First-principles data

Formula & Symmetry & System & Method & Remark & Result & observed \\
\hline
AgMgY$_{2}$ & No. 225 & - & PET-OMat-S (machine-learned potential) & - & energy of formation -0.18 eV/atom & - \\
Mo$_{2}$N$_{4}$TaW & No. 164 & - & SevenNet-0 (machine-learned potential) & - & energy of formation -0.51 eV/atom & - \\
MgLaZn2Cd & I-4m2 & - & PET-OMat-S (machine-learned potential) & - & energy of formation -0.30 eV/atom & - \\
Cd2N2SeS5 & P1 & - & HSE06+D3(BJ) & - & volume 17.9 Å³/atom & - \\
Be$_{4}$S$_{5}$Se$_{3}$Zn$_{4}$ & No. 156 & - & PET-MAD-S 1.6 (machine-learned potential) & - & energy of formation -1.00 eV/atom & - \\
AgCuFr$_{2}$O$_{4}$ & No. 38 & - & r²SCAN & - & lowest optical phonon at the zone centre (negative if imaginary) 42.38 cm⁻¹ & - \\
Hf$_{2}$S$_{2}$SeTe$_{3}$Zr & No. 8 & - & r²SCAN+D3(BJ)-ATM & - & volume 28.2 Å³/atom & - \\
As$_{2}$Au$_{2}$Cs$_{3}$K & No. 6 & - & PBEsol+D3(BJ) & - & energy of formation -0.48 eV/atom & - \\
In$_{2}$Se$_{4}$Sr & No. 97 & - & BEEF-vdW & - & energy of formation -0.98 eV/atom & - \\
Li$_{2}$NaP & No. 225 & - & LMBJ & - & calculated smallest direct gap 3.596 eV & - \\
AlBGa$_{2}$P$_{4}$ & No. 160 & -0.75% equibiaxial strain in (11-20) & HSE12s & - & calculated band gap 1.61 eV & - \\
BrI$_{2}$ & No. 5 & - & PET-OMat-S+D3(BJ) (machine-learned potential) & - & volume 39.2 Å³/atom & - \\
B$_{2}$MoNb & No. 26 & - & SG4 & - & energy of formation -0.73 eV/atom & - \\
C$_{4}$HfNb$_{2}$Ti & No. 10 & - & PBEsol & - & elastic Debye temperature 723.0 K & - \\
CaO$_{6}$SeSi & No. 149 & - & SevenNet-0 (machine-learned potential) & without LO-TO splitting & top optical phonon 775 cm-1 & - \\
TaW$_{3}$ & No. 63 & - & MACE-MPA-0 (machine-learned potential) & without LO-TO splitting & top optical phonon 197 cm-1 & - \\
Mg$_{2}$O$_{5}$Zn$_{3}$ & No. 119 & under biaxial strain of -3% in the (001) plane, other dimensions fixed & PBEsol & - & energy relative to the unstrained cell 21.12 meV/atom; mean in-plane stress, positive in tension -9.767 GPa & - \\
PbSe & No. 11 & 1.5 GPa & r²SCAN & doubtful & mean electronic relative permittivity 11.77; long-wavelength refractive index (mean over directions) 3.431 & PbSe (Fm-3m) at ambient pressure: electronic permittivity 25.2 (298 K), refractive index 4.74 (at 10420 nm) \\
GeHf$_{2}$O$_{8}$Ti & No. 35 & - & r²SCAN & doubtful: two programs disagree under PBEsol & static permittivity 44.3 & - \\
Mg2Pb3S5 & R-3m & - & HSE06 & - & mean electron mass 0.35 m_e & - \\
Cd$_{2}$GeP$_{4}$Si & No. 82 & - & PBE0 & - & calculated band gap 2.72 eV & - \\
BaO$_{6}$Ta$_{2}$ & No. 162 & -3% equibiaxial strain in (11-20) & PBEsol & without LO-TO splitting & top optical phonon 770 cm-1 & - \\
HgSTe$_{4}$Zn$_{4}$ & No. 160 & - & PET-MAD-S 1.6 (machine-learned potential) & without LO-TO splitting & top optical phonon 295 cm-1 & - \\
Mg4Te5O3 & R3 & - & rMS-RPBEl & - & volume 20.7 Å³/atom & - \\